Si-I, Sb–vacancy pair (E center), charge -2, spin 1/2, about D3d symmetry, nucleus: Si with 4 Si at 2.36 to 2.39 Å, 2.39 Å from the atom with the most spin, mean of 6 alike; PBEsol on HSE06 geometries (remark: probably depends on the cell's size; sensitive to the k-mesh; rough, as it's sensitive to the k-mesh; the isotropic part lacks core polarization); isotropic ²⁹Si hyperfine coupling a: -5.32 MHz; axial ²⁹Si hyperfine coupling b (A∥ = a + 2b): -2.10 MHz